Computed values

Q: What does DD-PBE0 on HSE06 geometries give for a boron–nitrogen divacancy in h-boron nitride in No. 194 (at the measured lattice, charge -1, spin 1/2, about C2v symmetry, nucleus: N with 3 B at 1.43 to 1.47 Å, 2.49 Å from the atom with the most spin, mean of 2 alike)?
A: The isotropic ¹⁴N hyperfine coupling a is 7.04 MHz, the axial ¹⁴N hyperfine coupling b (A∥ = a + 2b) is 1.13 MHz, the quadrupole coupling eQVzz/h of ¹⁴N is -0.05 MHz and the net spin on the atom (in its Voronoi cell) is 0.017 electrons.

Q: What does r2SCAN+rVV10//rev-vdW-DF2 give for Ni(EtCp) adsorbed on Ni/Si-terminated NiSi(010) (axes b < a < c) (remark: the same calculation in rev-vdW-DF2 missed its lab check)?
A: The formation energy (against Ni(s), CH4(g) and H2(g)) is 5.62 eV.

Q: What does PBEsol give for a substitutional Ta dopant in face-centered cubic elemental rhodium (remark: this method missed its lab check)?
A: The change in formation energy at a hydrostatic volume change of -1.5% is 100 meV, the change in formation energy at a hydrostatic volume change of +1.5% is -96 meV, the change in formation energy at -2% biaxial strain in the (111) plane is 206 meV, the change in formation energy at +2% biaxial strain in the (111) plane is -180 meV, the change in formation energy at -1% strain under uniaxial stress along [100] is 25 meV and the change in formation energy at +1% strain under uniaxial stress along [100] is -26 meV.

Task: estimate the r2SCAN result for BAs in F-43m (in tension along [110], other stresses relaxed) (remark: this method missed its lab check).
Answer: ideal tensile strength (first peak of the true stress) 33.5 GPa and ratio of the ideal strength to the Young's modulus 0.105

Task: estimate the ωB97M-V//ωB97X-D3(BJ) result for the gas-phase oxidative addition MoI4 + HCl → MoHClI4 (remark: this method missed its lab check on activation energies).
Answer: activation enthalpy at 298 K (from separated reactants, singlet path) 149.5 kJ/mol

Task: estimate the r2SCAN result for a Zn atom (bonded to 4 O; 2.52 Å from the defect) at interstitial H (charge -1; as H on metal; nearest metals Ga at 1.6 Å, Zn at 2.5 Å, Zn at 2.8 Å, Ga at 3.1 Å and Ga at 3.2 Å) in amorphous InGaZnO₄ quenched at 270 K/ps (remark: such values missed their lab check; a learned potential made the glass; usually not the lowest form at this charge).
Answer: quadrupole coupling C_Q of ⁶⁷Zn 26.7 MHz and field-gradient asymmetry η 0.12

Task: estimate the transition-state theory on r2SCAN+rVV10 result for bis(ethylbenzene)molybdenum adsorbed on a full inhibitor layer of bis(dimethylamino)dimethylsilane (bound by SiMe2(NMe2)2 → SiC6H17N2* + ½ H2; 2.0 per nm²) on bare Mo(110) (1.54 nm² cell) (remark: not checked against measurements; a structure isn't fully relaxed; with estimated vibrations).
Answer: Arrhenius activation energy of molecular desorption (250 °C) 0.76 eV, log10 of the prefactor of molecular desorption in s⁻¹ (250 °C) 18.4, log10 of the rate constant of molecular desorption in s⁻¹ (150 °C) 9.4, log10 of the rate constant of molecular desorption in s⁻¹ (250 °C) 11.1 and log10 of the rate constant of molecular desorption in s⁻¹ (350 °C) 12.3

Q: What does r2SCAN give for the C interstitial in monoclinic hafnium(IV) oxide in No. 14 (net spin 0 μB at charge +4 and 1 μB at charge +3, in a metastable form at charge +3) (remark: one charge is never the lowest (negative U); the host also self-traps holes; from an extrapolated curve; such barriers missed their lab check, and real ones can be far lower)?
A: The Marcus capture barrier (hole capture at charge +3) is 1.86 eV.

Q: What does ωB97M-V/SMD//B3LYP-D4 with no outer waters give for the binding of the HO₂⁻ anion to [Cd(H₂O)₇]²⁺ yielding [Cd(HO₂)(H₂O)₅]⁺ + 2 H₂O in water (ligand, in any protonation state: peroxide) (remark: this method missed its lab check; the method's mean absolute error on like measurements is 8.1 log units; a structure keeps a stray imaginary mode)?
A: The log10 of the binding constant at 25 °C is 9.7 and the standard Gibbs energy of reaction at 25 °C is -55.4 kJ/mol.

Task: estimate the r2SCAN+rVV10 result for a near-interface dangling-bond defect on a Si atom bonded to three O atoms, in SiO₂ on (001) silicon (model 4) (3.8 Å into the amorphous SiO2 from interface 1, total charge 0, reaction: Si• + H2 → Si-H + H) (remark: one path at one site in one model; the same calculation in HSE06 missed its lab check).
Answer: energy of the initial state relative to the neutral dangling bond alone and H2 in the gas 0.01 eV, energy of the transition state relative to the neutral dangling bond alone and H2 in the gas 0.42 eV, energy of the final state relative to the neutral dangling bond alone and H2 in the gas 0.29 eV and reaction energy from separated reactants to separated products 0.37 eV

Task: estimate the transition-state theory on r2SCAN+rVV10 (no better than guessing on published processes) result for the initial uptake of W(CO)6 after the inhibitor butanethiol (100 Pa; a layer with a one-molecule gap in each cell wherever it stays) on bare TiN(100) versus amorphous SiO2 with 4.1 OH per nm² (precursor at 10 Pa) (remark: this method missed its lab check on sticking probabilities; first steps on ideal surfaces, not a film's selectivity; one patch of a glass that a learned potential made; the limits are for a further step that takes 1 s or no time; the slab has a lower form; this approach missed its lab check on selectivity; uptake on TiN(100) may be too high).
Answer: lower limit of log10 of the uptake rate on TiN(100) over that on SiO2 (350 °C) -16.6 and upper limit of log10 of the uptake rate on TiN(100) over that on SiO2 (350 °C) -15.4

Q: What does HSE06 ΔSCF on r2SCAN geometries give for an O atom (neighbours Ga at 1.84 Å (which has 4 O), In at 2.11 Å (5 O), In at 2.22 Å (5 O)) in amorphous In-Ga-Zn oxide (In:Ga:Zn = 2:2:1) (defect-free, quenched sample 6) (remark: not checked against measurements; a learned potential made the glass)?
A: The core-level O 1s binding-energy shift (relative to its element's mean in the defect-free film) is -0.06 eV.

Q: What does HSE06 ΔSCF on r2SCAN geometries give for a Si substitutional on La in hexagonal lanthanum sesquioxide in No. 164 (charge -1, atom: O with 1 Si at 1.73 Å and 3 La at 2.51 to 2.75 Å, 1.7 Å from the defect) (remark: such values missed their lab check)?
A: The core-level O 1s binding-energy shift (relative to the same site in the perfect crystal) is 0.58 eV and the core-level O 1s binding-energy shift (relative to the mean over O's sites in the perfect crystal) is 0.71 eV.

Q: What does ωB97M-V//ωB97X-D3(BJ) give for the gas-phase dissociation InMe(vinyl) → In(vinyl) + CH3 (remark: not checked against measurements)?
A: The bond dissociation energy at 0 K is 1.10 eV.

Task: estimate the rev-vdW-DF2 with HSE06 band edges result for an Y substitutional on Hf in hafnium zirconate in No. 65 (with the pure elements as reservoirs) (remark: not checked against measurements).
Answer: formation energy with Fermi level in mid gap 0.68 eV and most stable charge with Fermi level in mid gap -1 e

Q: What does r2SCAN+rVV10 give for the reaction Si-CH3 + H2O → Si-OH + CH4 of one molecule with one Si-CH3 bond in organosilicate glass (SiCOH) with two methyl groups to three Si (modelled as Si27C18O45H54) (at one 1.83 Å bond picked for a low transition state, with the attacked Si bonded to 3 O and 1 C, and the leaving C to 3 H and 1 Si at angles of 110°, 111° and 113° to the bond, in the product) (remark: the glass is a bond-switching model)?
A: The distance from the attacked Si to the molecule's O is 1.61 Å.

Q: What does optB88-vdW//rev-vdW-DF2 give for the reaction Ni(dmap)2* → Ni(dmap)* + dmap* on Ni-terminated δ-Ni2Si(100) (axes b < a < c) (dmap: 1-dimethylamino-2-propoxide) (remark: the same calculation in rev-vdW-DF2 missed its lab check; DFT didn't follow the whole path)?
A: The activation barrier from the adsorbed reactant is 0.52 eV and the energy of the transition state relative to the gas-phase reactant is -2.29 eV.

Q: What does rev-vdW-DF2 give for the reaction Hf(N(CH3)2)N* + H* → HfN* + HN(CH3)2* on Hf/N-terminated HfN(100) (remark: this method missed its lab check; the program warned about an electronic state; the saddle is only one stage's, and another may be higher; DFT didn't follow the whole path)?
A: The activation barrier from the separately adsorbed reactants is 1.73 eV.

Q: What does r2SCAN+rVV10 give for indium-doped AlN, hexagonal BN-like polymorph with planarity enforced, 4.17% cation-site doping (stress-free, one quasi-random Al46In2N48 cell) (remark: not checked against measurements)?
A: The lattice constant a is 3.306 Å and the lattice constant c is 4.183 Å.

Task: estimate the HSE06 result for F on O's site in amorphous In-Ga-Zn oxide (In:Ga:Zn = 3:1:2) (at an O site originally bonded to Ga at 1.90 Å, In at 2.04 Å, In at 2.20 Å, Fermi level at the conduction band minimum, against ½F2 and ½O2) (remark: a learned potential made the glass; not checked against measurements; one site in one model).
Answer: formation energy (charge +1) -1.47 eV and formation energy (charge -1) 0.36 eV

Q: What does r2SCAN with a full core hole give for an O atom (neighbours Ga at 1.86 Å (which has 4 O), Zn at 1.97 Å (4 O), Ga at 2.14 Å (5 O), In at 2.37 Å (6 O)) in amorphous In-Ga-Zn oxide (In:Ga:Zn = 1:2:1) (defect-free, quenched sample 3, 1 eV broadening, energy scale calibrated to ZnO's measured peak) (remark: such values missed their lab check; a learned potential made the glass)?
A: The onset of the O K-edge absorption (where the cross-section reaches 0.25 Mb) is 532.03 eV, the centroid of the O K-edge absorption (over 528 to 548 eV) is 538.58 eV, the peak energy of the O K-edge absorption (1st of 4 peaks) is 533.6 eV, the peak energy of the O K-edge absorption (2nd of 4 peaks) is 535.9 eV, the peak energy of the O K-edge absorption (3rd of 4 peaks) is 540.1 eV and the peak energy of the O K-edge absorption (4th of 4 peaks) is 545.7 eV.

Task: estimate the scalar-relativistic ωB97M-V result for the iodine–osmium neutral-atom pair in isolation (lowest electronic state found, head-on collision, by centre-of-mass energy) (remark: not checked against measurements; lacks spin-orbit coupling, which matters here).
Answer: distance of closest approach (at 1 eV) 2.004 Å, distance of closest approach (at 3 eV) 1.920 Å, distance of closest approach (at 10 eV) 1.757 Å, distance of closest approach (at 30 eV) 1.544 Å and distance of closest approach (at 100 eV) 1.272 Å

Q: What does r2SCAN+rVV10 give for (2,4-dimethylpentadienyl)(ethylcyclopentadienyl)ruthenium adsorbed on a full inhibitor layer of aniline (bound by aniline → C6H6N* + ½ H2; 1.9 per nm²), less one molecule per cell, on bare Ru(0001) (1.57 nm² cell) (remark: not checked against measurements)?
A: The molecular adsorption energy (negative if bound) is -1.43 eV.

Task: estimate the CCSD(T)//ωB97X-D3(BJ) result for gaseous W(OMe) (name: methoxotungsten) (remark: not checked against measurements; a ground state's spin is unsure).
Answer: vertical ionization energy 7.16 eV, adiabatic ionization energy 7.11 eV, vertical electron affinity 0.58 eV and adiabatic electron affinity 0.80 eV